Simulation summary

Task: estimate the vdW-DF2 result for a (110) slab of BiGaSr4 (C2/c, No. 15) (15.1 Å thick layer) (remark: doubtful: a label or description may not fit the structure that was computed).
Answer: average DOS within approximately ±0.2 eV of the Fermi level 0.463 states/eV per atom

Q: What does DFT-r2SCAN give for a neutral sodium interstitial in Pb2NaCsBr6 (R3, No. 146) (supercell of 30 atoms) (remark: doubtful: the moment doesn't fit the electron count, so bands are partly filled on this k-mesh)?
A: The net spin magnetization integrated over the cell is 0.778 μ_B and the largest atomic spin magnetic moment is 0.105 μ_B.

Q: What does r2SCAN+rVV10 give for a neutral tungsten vacancy (site 1 of 3) in W3NbS3Se5 (Cm, No. 8) (24-atom supercell, referenced to the pure elements) (remark: doubtful: the cell, or its vacuum, may be too small for this result)?
A: The ΔE_f is 5.18 eV.

Q: What does rSCAN give for ZrHf3Si8 (Cm, No. 8) (remark: doubtful: it includes the strain energy of another functional's geometry)?
A: The formation energy is -0.60 eV atom⁻¹.

Q: What does DFT-PBEsol give for GaZnIrSr (R3m, No. 160)?
A: The average DOS within approximately ±0.4 eV of the Fermi level is 0.490 states/eV per atom.

Q: What does DFT-HSE06 give for a substitutional gold impurity at the silver site (3-fold site) in Ag2SiS3 (P21/c, No. 14) (1 of 8 replaced)?
A: The calculated width of the largest electronic gap close to E_F is 2.737 eV and the calculated HOMO-LUMO gap is 2.737 eV.

Task: estimate the BLYP result for a substitutional lutetium impurity at the yttrium site in FeYC (P42/mmc, No. 131) (1 of 8 replaced).
Answer: average DOS within approximately ±0.4 eV of the Fermi level 0.832 states/eV per atom, spin polarisation of the electronic states near the Fermi level -28.95 %, net spin magnetization integrated over the cell 7.876 μ_B and largest atomic spin magnetic moment 1.156 μ_B

Task: estimate the PET-OMat-S (machine-learned potential) result for a substitutional gallium impurity at the aluminum site (next to 4 Al and 8 Pt) in Al3CuPt4 (C2/m, No. 12) (1 of 12 replaced).
Answer: substitution energy E_sub 1.00 eV

Q: What does DFT-PBEsol give for a substitutional fluorine impurity at the oxygen site (site 2 of 4) in TiCaGe2O7 (C2, No. 5) (1 of 21 replaced)?
A: The net spin magnetization integrated over the cell is 1 μ_B and the largest atomic spin magnetic moment is 0.353 μ_B.

Q: What does DFT-r2SCAN give for Al2NiRu2Ti (P4mm, No. 99)?
A: The average DOS within approximately ±0.4 eV of the Fermi level is 0.362 states/eV per atom.

Task: estimate the DFT-HSE06 result for Al2Ir (P-62m, No. 189) (remark: doubtful: it includes the strain energy of another functional's geometry).
Answer: formation energy -0.92 eV atom⁻¹

Task: estimate the EV93 result for Bi2MnMgS4Br2 (C2/m, No. 12) (remark: not the ground state).
Answer: largest atomic spin magnetic moment 4.373 μ_B

Task: estimate the r2SCAN+rVV10 result for a (10-10) slab of trigonal ZrLi2F6 (12.9 Å thick layer).
Answer: γ_surf 0.47 J/m²

Task: estimate the DFT-r2SCAN result for Al3InP4 (P-4m2, No. 115).
Answer: calculated width of the largest electronic gap close to E_F 1.871 eV and calculated HOMO-LUMO gap 1.871 eV

Q: What does MS-B86bl give for FePt2Ni (I-4m2) (remark: doubtful: it includes the strain energy of another functional's geometry)?
A: The formation energy is -0.22 eV atom⁻¹.

Q: What does SevenNet-l3i5 (machine-learned potential) give for Cd substituting for Al in Ti3Cu4Al2 (P-3m1) (1 in 8)?
A: The substitution energy E_sub is 0.90 eV.